DFT (r2SCAN) run on AsNb (space group No. 109), suspended (112)-oriented film, 0.68 nm in thickness,, 6 atomic layers, unlike faces with the top one Nb-terminated, with 3.2 O atoms/nm² adsorbed in an ordered layer on the top face (remark: magnetic here, unlike the bulk, perhaps spuriously) finished: O height above the topmost atom of the film = 1.23 Å, minimum distance between adsorbed O and its nearest Nb neighbor = 1.93 Å